We ran PET-MAD-S 1.6 (machine-learned potential) on B2 N1 P1(11-20) (R3m) (4.4 Å film) and found that its surface formation energy is 1.08 J/m^2.

We ran r²SCAN on Zr substituting for V in TiVCl6 (C2/m) (1 in 4) (remark: doubtful: it includes the strain energy of another functional's geometry) and found that its energy of substitution is -2.00 eV.

We ran mBEEF on Ga1 O4 Ta1(010) (Pbcn) (17.4 Å film) and found that its valence band maximum below the vacuum level is 7.33 eV.

When La2Al2PbGe3 (P3m1) is calculated with r²SCAN, the electronic DOS in a window of about ±0.4 eV centered on the Fermi energy is 0.529 states/eV per atom, the arithmetic mean of the Voigt and Reuss shear moduli is 17.70 GPa, the VRH Young's modulus is 48.41 GPa, the ω_max(Γ) of the simulation cell is 290.1 1/cm, the excess enthalpy over a mechanical mixture of P-3m1 LaAlGe2 and P-3m1 LaAlPb2 is 36.72 meV/atom and the Poisson's ratio (Voigt–Reuss–Hill average) is 0.367.